DFT results

DFT-r2SCAN predicts that Ir on Zr's site in monoclinic ZrO2 [P21/c] (charge -3) (remark: such values missed their lab check, which had only other elements) has a defect-induced change in the 3d binding energy of one zirconium atom 3.0 Å from the center of the defect (initial-state model, relative to the perfect crystal) of -0.91 eV, an initial-state Zr 3d ΔBE referenced to the defect-free host (1 atom, distance to defect center 3.1 Å, algebraic minimum over 2 nonequivalent sites at that distance) of -0.73 eV, an initial-state ΔE_B(Zr 3d) w.r.t. perfect crystal (one atom at r = 3.1 Å from defect center, higher-valued of 2 site types at this r) of -0.48 eV, a defect-induced change in the 3d binding energy of one zirconium atom 3.4 Å from the center of the defect (initial-state model, relative to the perfect crystal) of -0.62 eV, a defect-induced change in the 3d binding energy of one zirconium atom 3.5 Å from the center of the defect (initial-state model, relative to the perfect crystal) of -0.73 eV and a defect-induced change in the 3d binding energy of one zirconium atom 3.7 Å from the center of the defect (initial-state model, relative to the perfect crystal) of -0.54 eV.